{"formula": "PdCo₂RuGe₂", "sg": "P-6m2, hexagonal", "xc": "PBE", "volume [Å^3/atom]": 13.5}
{"formula": "ReO3-type WO₃", "case": "under uniaxial strain of -0.8% in the [001] direction", "xc": "PBEsol", "E_strained − E_unstrained [meV atom⁻¹]": 1.978, "uniaxial stress (tension positive) [GPa]": -5.388}